With hybrid DFT (HSE06), we obtain for Cl1 F2 In3 [R3, no. 146] (carriers: holes) a smallest HSE06 direct gap between the top two valence bands near the band edge of 0.01 eV.